HSE06 on r²SCAN geometries run on an extra K atom in amorphous SiBCN with 8% H, charge +1, Fermi level at mid-gap, mean over cells' lowest sites (remark: not checked against measurements; the glass is a bond-switching model; the guest binds to a flaw of the glass in some cells; the glass settled further in some cells) finished: solution energy (against a free K atom) = -2.47 eV
r²SCAN+rVV10 run on hydrogenated amorphous silicon nitride (a-SiN:H, 20 at.% H, Si44N62H26 supercell), one NO molecule, lowest-energy solute site in one amorphous cell, centred 2.8 Å from the nearest atom of the solute-free host, minimum solute–host separation r(N–H) = 2.39 Å (remark: not checked against measurements; the glass is a bond-switching model; the search can miss sites where the gas takes an electron or reacts) finished: solution energy (from the free gas, negative if bound) = -0.46 eV, zero-point correction to the solution energy = 0.02 eV
rev-vdW-DF2 on r²SCAN+rVV10 geometries run on vitreous Ta2O5, one H2 molecule, lowest-energy solute site in one amorphous cell, centred 2.59 Å from the nearest atom of the solute-free host, minimum solute–host separation r(H–O) = 2.36 Å (remark: not checked against measurements; a learned potential made the glass) finished: solution energy (from the free gas, negative if bound) = -0.06 eV
PBEsol on r²SCAN geometries run on Ta2N (space group P-31m), interstitial Ti (remark: not checked against measurements; a lower, disordered structure isn't counted) finished: solution energy (against bulk Ti) = 6.97 eV
r²SCAN+rVV10 run on amorphous SiBCN network in which 8% of the atoms are hydrogen (simulation cell Si28B24N54C8H10), one H2O molecule, lowest-energy solute site in one amorphous cell, centred 1.9 Å from the nearest atom of the solute-free host, minimum solute–host separation r(O–B) = 1.61 Å (remark: not checked against measurements; the glass is a bond-switching model; for the intact gas, which may also react with the glass) finished: solution energy (from the free gas, negative if bound) = -1.10 eV, zero-point correction to the solution energy = 0.14 eV
PBEsol on r²SCAN geometries run on AlNi (space group Pm-3m, No. 221), Ag_Ni defect, chemical potentials bounded by the elemental phases or spontaneous vacancy formation, competing compounds not considered (remark: not checked against measurements) finished: solution energy (Ni-rich, Ag from bulk Ag) = 1.63 eV, solution energy (Al-rich, Ag from bulk Ag) = 0.51 eV
r²SCAN on r²SCAN+rVV10 geometries run on hydrogenated amorphous silicon carbonitride (SiCN:H) with 21% H (modelled as Si46N32C26H28), one HF molecule, at one cell's lowest site, centred 2.07 Å from the nearest atom of the undisturbed glass, closest contact H to N 1.44 Å (remark: not checked against measurements; the glass is a bond-switching model; for the intact gas, which may also react with the glass) finished: solution energy (from the free gas, negative if bound) = -0.78 eV
PBE0-D3(BJ) on r²SCAN+rVV10 geometries run on sp²-bonded a-BN, one Kr atom, lowest-energy solute site in one amorphous cell, centred 3.19 Å from the nearest atom of the solute-free host, minimum solute–host separation r(Kr–B) = 3.19 Å (remark: not checked against measurements; the glass is a bond-switching model) finished: solution energy (from the free gas, negative if bound) = -0.37 eV
rev-vdW-DF2 on r²SCAN+rVV10 geometries run on vitreous Si2N2O, one Kr atom, lowest-energy solute site in one amorphous cell, centred 2.52 Å from the nearest atom of the solute-free host, minimum solute–host separation r(Kr–O) = 2.74 Å (remark: not checked against measurements; a learned potential made the glass) finished: solution energy (from the free gas, negative if bound) = 1.05 eV
r²SCAN+rVV10 run on amorphous SiO2 (densified), one Ne atom, lowest-energy solute site in one amorphous cell, centred 2.77 Å from the nearest atom of the solute-free host, minimum solute–host separation r(Ne–O) = 2.79 Å (remark: not checked against measurements; the glass is a bond-switching model) finished: solution energy (from the free gas, negative if bound) = -0.14 eV, zero-point correction to the solution energy = 0.02 eV
DD-PBE0 on r²SCAN geometries run on H-free amorphous silicon oxycarbide (9% C) with one extra Al atom, charge state q = 0, lowest-energy site per supercell, averaged over supercells (remark: not checked against measurements; the glass is a bond-switching model) finished: solution energy (against a free Al atom) = -2.69 eV
r²SCAN+rVV10 on r²SCAN geometries run on interstitial Ru in amorphous Si2N2O, charge state -1, EF at midgap, averaged over the lowest-energy site of each cell (remark: not checked against measurements; a learned potential made the glass; the guest binds to a flaw of the glass in some cells; the glass settled further in some cells) finished: solution energy (against bulk Ru) = 2.48 eV, solution energy (against a free Ru atom) = -4.19 eV